At the r2SCAN on HSE06 geometries level, Mn replacing B in boron nitride (F-43m) (charge -1, spin 5/2, about Td symmetry, nucleus: B with 4 N at 1.56 to 1.57 Å, 3.61 Å from the atom with the most spin, mean of 6 alike) (remark: in a test radical the isotropic part was over 25% off the all-electron value) shows an isotropic ¹¹B hyperfine coupling a of -0.06 MHz and an axial ¹¹B hyperfine coupling b (A∥ = a + 2b) of 0.53 MHz.